DFT results

r²SCAN predicts that ScReC2 in R-3m has a net magnetic moment of 0.00 μB/atom.
r²SCAN predicts that Th6PtAu2 in P-62m has a net magnetic moment of 0.00 μB/atom.
r²SCAN+rVV10 gives PbAl3Te4 in R-3m a net magnetic moment of 0.00 μB/atom.
r²SCAN predicts that CaCu2SnP2 in P-3m1 has a net magnetic moment of 0.00 μB/atom.
HSE06+D3 predicts that BaYAgTe3 in Cmcm has a net magnetic moment of 0.00 μB/atom.
r²SCAN predicts that SrZrN2 in P4/mmm (remark: the magnetic order is undecided) has a net magnetic moment of 0.17 μB/atom.
rev-vdW-DF2 predicts that Zn(OH)2 in P21 has a net magnetic moment of 0.00 μB/atom.
r²SCAN+D4 predicts that TeO2 (tellurium dioxide) in P-421m has a net magnetic moment of 0.00 μB/atom.
PBE predicts that YCoNi2B2 in Cmmm has a net magnetic moment of 0.00 μB/atom.
optB86b-vdW gives TlScO2 in Pmmn a net magnetic moment of 0.00 μB/atom.
HSE06+D3 gives AuGaS3 in Pmma a net magnetic moment of 0.00 μB/atom.
r²SCAN predicts that Li2Cu3Be in R-3m has a net magnetic moment of 0.00 μB/atom.